Computed values

[Mg(NO$_{3}$)(OH)(H$_{2}$O)$_{4}$](aq), octahedral, singlet, ligand bound by 1 O; ligand, in any protonation state: nitrate by B3LYP-D4/C-PCM with no outer waters => r(O–H) for the most positive H 0.970 Å, zero-point energy (ZPE) 327.1 kJ/mol, CN(Mg) 6
aqueous [Ga(C7H4O3)(H2O)4]⁺, octahedral, singlet, ligand bound by 1 carboxyl O and 1 phenolic O; ligand, in any protonation state: salicylate by B3LYP-D4/C-PCM with no outer waters => r(O–H) for the most positive H 0.974 Å, zero-point energy (ZPE) 520.2 kJ/mol, CN(Ga) 6
[Ir(C$_{3}$H$_{4}$N$_{2}$)(H$_{2}$O)$_{5}$]³⁺ in aqueous solution, octahedral, singlet, ligand bound by 1 ring N, protonated at ring N; ligand, in any protonation state: imidazole by B3LYP-D4/C-PCM with no outer waters => r(O–H) for the most positive H 0.975 Å, zero-point energy (ZPE) 539.5 kJ/mol, CN(Ir) 6